DFT results

| formula | symmetry | case | functional | calculated bandgap [eV] |
|---|---|---|---|---|
| GeBiS | C2/m | on the lattice of GeSbS | rev-vdW-DF2 | 0.00 |
| Ga7In2 | P-31m | - | PBEsol+D3(BJ) | 0.00 |
| Mo7Nb | P4/mmm | at 5 GPa | HSE06 hybrid DFT | 0.00 |
| SnPb5S3Te3 | P3m1 | - | HSE06 hybrid DFT | 0.72 |